| formula | space group | case | theory | remark | result |
|---|---|---|---|---|---|
| Fe$_5$Sb$_4$ | I4/m, tetragonal | neutral Sb vacancy (VSb), periodic cell with 27 atoms | r²SCAN | - | density of states within about 0.4 eV of the Fermi energy 0.571 states/eV per atom; spin polarization P close to the Fermi level -22.20 %; net μ$_{spin}$ per cell 39.17 Bohr magnetons; highest spin moment of any atom 2.872 Bohr magnetons |
| Ba4SnP | P4/mmm | neutral P-on-Sn antisite, 24-atom cell | r²SCAN | - | density of states within about 0.4 eV of the Fermi energy 0.537 states/eV per atom |
| ordered W$_{0.5}$Mo$_{0.5}$Ru$_2$Ir | Amm2, orthorhombic | - | GGA-PBEsol | - | density of states within about 0.4 eV of the Fermi energy 0.713 states/eV per atom |
| Mn2Co4AlGe | R-3m | Cd substituting for Mn, 1 in 8 | GGA-PBEsol | - | density of states within about 0.4 eV of the Fermi energy 0.583 states/eV per atom; spin polarization P close to the Fermi level 54.05 %; net μ$_{spin}$ per cell 31.07 Bohr magnetons; highest spin moment of any atom 2.810 Bohr magnetons |
| LiCo2O4 | Fd-3m | neutral Li-on-Co antisite, 28-atom cell | GGA-PBEsol | - | density of states within about 0.4 eV of the Fermi energy 0.623 states/eV per atom; spin polarization P close to the Fermi level -64.48 %; net μ$_{spin}$ per cell 5.989 Bohr magnetons; highest spin moment of any atom 0.662 Bohr magnetons |
| Mg$_5$Au$_6$Ga | C2/m, monoclinic | neutral Mg vacancy (VMg) (next to 8 Au and 6 Mg), periodic cell with 24 atoms | HSE03 | doubtful | density of states within about 0.4 eV of the Fermi energy 0.272 states/eV per atom |
| Ta2Nb5 | C2/m | Ti substituting for Nb (next to 9 Nb and 5 Ta), 1 in 20 | GGA-PBEsol | - | density of states within about 0.4 eV of the Fermi energy 1.347 states/eV per atom |
| VCr$_4$Al | F$\bar{4}$3m, cubic | - | BEEF-vdW | - | density of states within about 0.4 eV of the Fermi energy 0.667 states/eV per atom |
| Hf4ZnAlN2 | P-6m2 | neutral N vacancy, 32-atom cell | GGA-PBEsol | - | density of states within about 0.4 eV of the Fermi energy 0.438 states/eV per atom |
| TaWMo$_2$Se$_8$ | Cm, monoclinic | neutral Mo self-interstitial ($\mathrm{Mo_{i}}$), periodic cell with 24 atoms | rVV10 | doubtful: the cells may differ in a second way, such as a distortion that only some of them made, so their differences needn't come from the stated change | density of states within about 0.4 eV of the Fermi energy 0.304 states/eV per atom |
| Sc$_3$Pd$_2$ | R$\bar{3}$, rhombohedral | Lu-on-Sc substitution (LuSc) (10-fold site), 1 out of 18 | GGA-PBEsol | - | density of states within about 0.4 eV of the Fermi energy 1.085 states/eV per atom |
| Ta$_4$V$_2$C$_3$ | P3m1, trigonal | neutral O at an interstitial site ($\mathrm{O_{i}}$), periodic cell with 36 atoms | WC | - | density of states within about 0.4 eV of the Fermi energy 0.450 states/eV per atom |
| Ca$_2$RhZn$_3$ | R$\bar{3}$m, rhombohedral | neutral Rh vacancy (VRh), periodic cell with 24 atoms | LAK | - | density of states within about 0.4 eV of the Fermi energy 0.514 states/eV per atom |
| Nb$_9$Te$_{16}$Se$_2$ | Cm, monoclinic | intermediate defect pair | GGA-PBEsol | - | density of states within about 0.4 eV of the Fermi energy 0.421 states/eV per atom; pair interaction energy (negative = attractive) 0.276 eV |
| LaYRu4 | F-43m | - | DFT-LDA | - | density of states within about 0.4 eV of the Fermi energy 1.388 states/eV per atom |
| ordered Zr$_{0.5}$Ti$_{0.5}$TeSe | P2/m, monoclinic | - | r²SCAN+rVV10 | - | density of states within about 0.4 eV of the Fermi energy 0.341 states/eV per atom |
| Y$_3$SnC | Pm$\bar{3}$m, cubic | In-on-Sn substitution (InSn), 1 out of 8 | AM05 | - | density of states within about 0.4 eV of the Fermi energy 0.417 states/eV per atom |
| La$_3$Rh$_7$Au$_2$ | C2/m, monoclinic | - | r²SCAN | - | density of states within about 0.4 eV of the Fermi energy 0.730 states/eV per atom |
| MoPt2-type WPt$_2$ | - | Na-on-W substitution (NaW), 1 out of 9 | r²SCAN+D3(BJ) | - | density of states within about 0.4 eV of the Fermi energy 0.497 states/eV per atom |
| Ru$_{11}$Rh$_3$ | P3m1, trigonal | Ag-on-Ru substitution (AgRu) (site 11 of 11), 9.09% Ag doping | DFT-LDA | - | density of states within about 0.4 eV of the Fermi energy 0.940 states/eV per atom |
| FeB4 | Pnnm | C substituting for B (6-fold site), 1 in 32 | GAM | - | density of states within about 0.4 eV of the Fermi energy 0.307 states/eV per atom |
| B2 CaPd | - | neutral Ca vacancy (VCa), periodic cell with 32 atoms | GGA-PBEsol | - | density of states within about 0.4 eV of the Fermi energy 0.405 states/eV per atom |
| Ti$_2$NbSi$_6$ | C222, orthorhombic | neutral Si vacancy (VSi) (14-fold site), periodic cell with 36 atoms | r²SCAN | - | density of states within about 0.4 eV of the Fermi energy 0.391 states/eV per atom |
| NiAgAl$_2$ | P4/mmm, tetragonal | - | r²SCAN | - | density of states within about 0.4 eV of the Fermi energy 0.258 states/eV per atom |